Calculated properties

According to r²SCAN, an upper bound, LiAl₂NbN₄ in #31 has a barrier to reversing the polarisation of 48.8 meV per atom.